DFT results

With r2SCAN+D3(BJ), we obtain for SrRhF₆ (No. 166) a largest spin moment on one atom of 0.595 μB. Calculations on a Cr dopant on a Mo site (site 2 of 2) in TiMoC (No. 160) (1-in-8 replacement) with DFT-LDA (remark: doubtful: it includes the strain energy of another functional's geometry) yield a substitution energy of 0.38 eV. Calculations on a Ni dopant on a Ti site in Ti₃Al (trititanium aluminide) (No. 194) (1-in-18 replacement) with r2SCAN+rVV10 yield a computed gap between filled and empty levels of 0.000 eV. Calculations on the (100) surface of WFe2Ni (I-4m2) (5.4 Å film) with HSEsol yield a work function of 4.42 eV. Calculations on bromellite (beryllium oxide) with HSE06 hybrid DFT yield a median energy of the optical transitions of 16.43 eV. Calculations on a (100) thin film of MgPtIn (thickness: approx. 14 Å) with r2SCAN meta-GGA yield a work function of 3.95 eV. Calculations on Heusler TiFe₂Ga with PBEsol+SOC yield a magnetic moment of 0.23 μB per atom. Calculations on a neutral Mg vacancy in MgPtPdAg (No. 47) (32-atom simulation cell) with DFT (PBEsol) yield a density of states within about 0.4 eV of the Fermi level of 0.538 states/eV per atom. With SevenNet-0 (machine-learned potential), we obtain for ilmenite-type MgSnO3 (R-3) a volume of 11.7 Å³ per atom. Calculations on a Fe dopant on an In site (site 4 of 4) in In₂BAs₃ (No. 156) (1-in-16 replacement) with r2SCAN meta-GGA yield a substitution energy of 0.99 eV. With r2SCAN meta-GGA, we obtain for a neutral Au vacancy (11-fold site) in Au4AgCu2 (Pbam) (28-atom cell) a density of states within about 0.4 eV of the Fermi level of 0.277 states/eV per atom. With HSE12s, we obtain for the (010) MgVO₃ surface (No. 63) (10.1 Å thin film) a largest spin moment on one atom of 0.800 μB.